Simulation summary

Crystal	System	Functional	Remark	Ionization potential (IP) [eV]
Bi1 S3 Sb1	sheet	HSE06@PBE	doubtful	6.05